Calculated properties

gaseous AlH2(iPr), name: dihydrido(isopropyl)aluminium
functional: G0W0@ωB97X-D3(BJ)//ωB97X-D3(BJ)
remark: not checked against measurements
ionisation energy of occupied level 2, counted from the highest, degenerate levels grouped: 11.1 eV
ionisation energy of occupied level 3, counted from the highest, degenerate levels grouped: 12.2 eV
ionisation energy of occupied level 4, counted from the highest, degenerate levels grouped: 12.2 eV
ionisation energy of occupied level 5, counted from the highest, degenerate levels grouped: 13.7 eV
ionisation energy of occupied level 6, counted from the highest, degenerate levels grouped: 13.7 eV
ionisation energy of occupied level 7, counted from the highest, degenerate levels grouped: 14.1 eV

InGaZnO4 (amorphous, low density, 5.53 g/cm³), H atom (of a hydroxyl; nearest O at 0.993 and 1.83 Å; its O has Ga at 1.90 Å (which has 5 O), Zn at 2.10 Å (4 O), Zn at 2.13 Å (4 O)) at interstitial H (charge +1; as a hydroxyl; nearest metals Ga at 2.3 Å, Zn at 2.4 Å, Zn at 2.5 Å, Zn at 2.5 Å and Ga at 2.9 Å)
functional: r²SCAN
remark: such values missed their lab check, which had only other elements; a learned potential made the glass
²H quadrupole coupling constant C_Q: 0.213 MHz
η_Q: 0.10

wurtzite AlN in P63mc, Ca on Al's site next to Sc on Al's site, charge 0, spin 1/2, about C1 symmetry, nucleus: N with 3 Al at 1.90 to 1.93 Å and 1 Ca at 2.23 Å, with the most spin
functional: HSE06
¹⁴N HFC principal value A_ii (lowest in magnitude): -12.3 MHz
¹⁴N A-tensor eigenvalue of intermediate magnitude: -12.3 MHz
¹⁴N HFC tensor principal value of greatest magnitude: 94.7 MHz
core contribution to A_iso(¹⁴N): -35.5 MHz

hydroxylated α-Al2O3(0001), with 15.3 bridging OH per nm², C atom (in C10H14IrO4; bonded to O and 2 C; C-O 1.25 Å, C-C 1.42 to 1.52 Å; one of 2 alike) of the adsorbed product of the step O-H* + Ir(acac)3 → O-Ir(acac)2* + Hacac, coverage 0.73 per nm²
functional: r²SCAN on r²SCAN+rVV10 geometries
remark: the product may have lower forms
initial-state Bader charge of C (no core hole): 0.90 e
Bader charge of C with the core hole (hole charge included): -0.30 e
increase in the adsorbate's Bader electron population with the core hole (an overestimate of the charge transfer): 0.19
spread of the C 1s initial-state shifts across like atoms (highest minus lowest): 0.15 eV

H interstitial near the interface of pseudomorphic In0.5Ga0.5As with InP(001), 3.4 Å into the InP from interface 1, bonded to 1 P at charge +1, bonded to 1 In at charge -1, Fermi level at the VBM of In0.5Ga0.5As, against H2 molecules
functional: r²SCAN
remark: one site in one model; its depth differs with its charge; not checked against measurements
E^f (q = +1): 0.79 eV
E^f (q = -1): 1.97 eV

H/diamond(111) (one H on each outermost C), band of the torsion of CH3 bonded to N (the higher in wavenumber of 2 such; 3 modes per cell) at the reacting site after the step C-H* + Hf(NMe2)4 → C-Hf(NMe2)3* + HNMe2, cell area 0.9 nm²
functional: PBEsol
remark: not checked against measurements; the product may have lower forms; rough, from few k-points
integrated IR absorption intensity per cell, summed over both in-plane polarisations: 29 km/mol

aqueous oxidation of the Si-C bond in SiF3-CH2SiH3, a cluster model of SiC or SiCO, by the HO2⁻ anion, reactants plus 3 explicit H2O, etchant conc. 1 M, multistep oxidative route
functional: ωB97M-V/SMD//B3LYP-D4
remark: this method missed its lab check; probably too high, as this functional overestimates saddles with a long O-O bond
Gibbs energy of activation at 25 °C taken as the largest increase from the reactants or any preceding minimum on or off the reaction path: 131.5 kJ mol⁻¹
log10 of the pseudo-first-order Eyring rate constant per bond in s⁻¹ at 25 °C and 1 mol/L etchant: -10.2
Eyring log(k_2/M⁻¹ s⁻¹) per bond at 25 °C and infinite dilution: -1.5

gas-phase ligand-exchange reaction Ta(N(CH3)2)5 + BH3 → TaH(N(CH3)2)4 + BH2N(CH3)2
functional: transition-state theory with Eckart tunneling on ωB97M-V//ωB97X-D3(BJ)
remark: not checked against measurements; in ωB97M-V at 300 °C it's limited by collisions, so only an upper bound; overstated, as the saddle lies below the reactants
high-pressure-limit log₁₀(reaction efficiency per collision) at 100 °C: 0.0
high-pressure-limit log₁₀(reaction efficiency per collision) at 200 °C: 0.0
high-pressure-limit log₁₀(reaction efficiency per collision) at 300 °C: 0.0
high-pressure-limit log₁₀(reaction efficiency per collision) at 400 °C: 0.0